Within r²SCAN+rVV10, CsAgBiCl6 (space group C2) is found to have an unsigned on-site spin magnetic moment (Ag, w/ SOC) of 0.40 μ_B.
Cd1 Eu1 Pb1 (space group P63mc, #186) was studied in DFT-r2SCAN, where its unsigned on-site spin magnetic moment (Eu, w/ SOC) equals 6.88 μ_B and its spin contribution to the total magnetic moment with SOC equals 7.00 μB per formula unit.
Within DFT-r2SCAN, Cr1 Pd2 Pt8 (space group C2/m, #12) is found to have an unsigned on-site spin magnetic moment (Cr, w/ SOC) of 2.90 μ_B.
Al1 C1 Hf2 Ti1 (space group P4/mmm, #123) was studied in DFT-r2SCAN, where its unsigned on-site spin magnetic moment (Ti, w/ SOC) equals 0.25 μ_B.
Within r²SCAN+U+rVV10, Br6 Cl2 Fe2 Hg1 (space group P-3, #147) is found to have an unsigned on-site spin magnetic moment (Fe, w/ SOC) of 3.79 μ_B and an unsigned on-site spin magnetic moment (Cl, w/ SOC) of 0.20 μ_B.
Cr2 K2 Se6 U1 (space group C2/m, #12) was studied in r²SCAN+rVV10, where its unsigned on-site spin magnetic moment (Cr, w/ SOC) equals 2.99 μ_B, its unsigned on-site spin magnetic moment (U, w/ SOC) equals 1.84 μ_B and its spin contribution to the total magnetic moment with SOC equals 7.89 μB per formula unit.
B4 Hf1 V1 (space group Immm, #71) was studied in DFT-r2SCAN, where its unsigned on-site spin magnetic moment (V, w/ SOC) equals 0.73 μ_B and its spin contribution to the total magnetic moment with SOC equals 0.74 μB per formula unit.
YBiFe2O6 (space group R3) was studied in r²SCAN+U, where its unsigned on-site spin magnetic moment (Fe, w/ SOC) equals 3.90 μ_B.
Hg1 I6 U2 (space group P-31m, #162) was studied in r²SCAN+rVV10, where its unsigned on-site spin magnetic moment (U, w/ SOC) equals 2.69 μ_B and its spin contribution to the total magnetic moment with SOC equals 5.79 μB per formula unit.
Cr5 Mo1 W4 (space group P4/mmm, #123) was studied in DFT-r2SCAN, where its unsigned on-site spin magnetic moment (W, w/ SOC) equals 0.10 μ_B, its unsigned on-site spin magnetic moment (Mo, w/ SOC) equals 0.17 μ_B, its unsigned on-site spin magnetic moment (Cr, w/ SOC) equals 0.23 μ_B and its spin contribution to the total magnetic moment with SOC equals 0.42 μB per formula unit.
Within DFT-r2SCAN, FeCo5Pt12 (space group Cmmm) is found to have an unsigned on-site spin magnetic moment (Fe, w/ SOC) of 3.41 μ_B, an unsigned on-site spin magnetic moment (Co, w/ SOC) of 2.23 μ_B, an unsigned on-site spin magnetic moment (Pt, w/ SOC) of 0.29 μ_B and a spin contribution to the total magnetic moment with SOC of 17.33 μB per formula unit.
As1 N1 Pu1 (space group Cmcm, #63) was studied in DFT-r2SCAN, where its unsigned on-site spin magnetic moment (N, w/ SOC) equals 0.22 μ_B and its spin contribution to the total magnetic moment with SOC equals 3.94 μB per formula unit.
Within r²SCAN+rVV10, Mo1 S5 Se1 Ta2 (space group Cm, #8) is found to have an unsigned on-site spin magnetic moment (Mo, w/ SOC) of 0.13 μ_B.
Sr3CePu2N6 (space group C2/m) was studied in DFT-r2SCAN, where its unsigned on-site spin magnetic moment (Pu, w/ SOC) equals 3.54 μ_B and its spin contribution to the total magnetic moment with SOC equals 7.69 μB per formula unit.
Within r²SCAN+rVV10, Cl6 Np1 Tl3 (space group P21/c, #14) is found to have an unsigned on-site spin magnetic moment (Np, w/ SOC) of 3.54 μ_B and a spin contribution to the total magnetic moment with SOC of 3.88 μB per formula unit.
Within r²SCAN+rVV10, Au1 F6 Sn1 (space group P-1, #2) is found to have an unsigned on-site spin magnetic moment (Au, w/ SOC) of 0.58 μ_B.